DFT results

With DFT-HSE06, we obtain for BeCrO4 [P3_121, #152] a computed Eg (direct) of 3.96 eV.

With DFT-HSE06, we obtain for TiO(SO4) [Pnma, #62] a computed Eg (direct) of 5.06 eV, a theoretical density of 3.06 g/cm^3 and a decomposition energy (negative if stable) of 26 meV/atom. Experiment gives TiO(SO4) (orthorhombic, Pmn21) a density of 2.96 g/cm³.

Calculations on BeTeO4 [I-4, #82] with DFT-r2SCAN yield a computed Eg (direct) of 3.77 eV.

Calculations on RbLa2InO5 [Pnma, #62] with DFT-HSE06 yield a computed Eg (direct) of 4.32 eV.

With DFT-HSE06, we obtain for HfMo6S14Cl12 [P-3m1, #164] a computed Eg (direct) of 2.91 eV.

Calculations on Lu2Sn2O7 [Fd-3m] with DFT-HSE06 yield a computed Eg (direct) of 4.39 eV.

With DFT-HSE06, we obtain for RaHfTe3 [Pnma, #62] a computed Eg (direct) of 0.85 eV.

With DFT-HSE06, we obtain for ZnThN2 [R-3m, #166] a computed Eg (direct) of 2.33 eV and a computed electronic band gap Eg with SOC included of 1.31 eV.

Calculations on CdZn3As2Cl2 [Pmc2_1, #26] with DFT-HSE06 yield a computed Eg (direct) of 2.29 eV and a computed electronic band gap Eg with SOC included of 2.29 eV.

With DFT-HSE06, we obtain for Cd2SeS [P2_13, #198] a computed Eg (direct) of 1.11 eV and a computed electronic band gap Eg with SOC included of 1.03 eV.

Calculations on Mg3Si2Te6 [P-31c, #163] with DFT-HSE06 yield a computed Eg (direct) of 2.01 eV.

Calculations on Fr2AgVSe4 [Fddd, #70] with DFT-HSE06 yield a computed Eg (direct) of 2.23 eV and a computed electronic band gap Eg with SOC included of 1.97 eV.